crystal & space group & system & theory & remark & result \\
\hline
*SiF$_{2}$ → *SiF + *F on Mo$_{5}$Si$_{3}$(110) (Si-terminated) & - & - & r²SCAN+rVV10//rev-vdW-DF2 & not checked against measurements & reaction energy (each species adsorbed separately) 0.52 eV \\
Li adatom on freestanding 1H-MoS$_{2}$ (monolayer) with one Mo atom substituted by Re & - & adsorption minimum, periodically repeated 81-atom sheet & HSE06+rVV10 on r²SCAN+rVV10 geometries & - & highest filled level relative to the vacuum (on the atom's side) -4.58 eV; lowest empty level relative to the vacuum (on the atom's side) -3.83 eV \\
titanium(IV) carbide (TiC) & No. 225 & vacancy-mediated migration of ruthenium, occupying the C lattice site, associated with a missing C atom & r2SCAN & not checked against measurements & solute-vacancy binding energy (positive if they attract) 0.74 eV \\
addition reaction VOCl$_{3}$ + BH$_{3}$ → VH(BH$_{2}$O)Cl$_{3}$ in the gas phase & - & - & transition-state theory with Eckart tunneling on CCSD(T)//ωB97X-D3(BJ) & not checked against measurements; one step's saddle wasn't found in DFT; overstated, as the saddle lies below the reactants; may be far slower at low pressure; its basis overbinds saddles with such heavy atoms, so the barrier is probably too low & log10 of the rate constant in cm³ molecule⁻¹ s⁻¹ (100 °C, high-pressure limit) -14.5; log10 of the rate constant in cm³ molecule⁻¹ s⁻¹ (200 °C, high-pressure limit) -14.2; log10 of the rate constant in cm³ molecule⁻¹ s⁻¹ (300 °C, high-pressure limit) -14.0; log10 of the rate constant in cm³ molecule⁻¹ s⁻¹ (400 °C, high-pressure limit) -13.9 \\